Computed values

CaAuZn3 (C2/c), Cd substituting for Au, 1 in 6 / r²SCAN / ΔE_sub: 1.1 eV
Rh2O3(II)-type Fe₂O₃, Zn substitutional on Fe, 1 of 16 replaced / HSE06 / calculated widest gap in the density of states around EF: 1.163 eV / calculated HOMO-LUMO energy gap ΔEHL: 1.163 eV / total magnetic moment per cell: 74 μB / maximum spin magnetic moment on a single atom: 4.190 μB [lab value: undoped Fe2O3 (phase not stated): band gap = 2.2 eV (bulk)]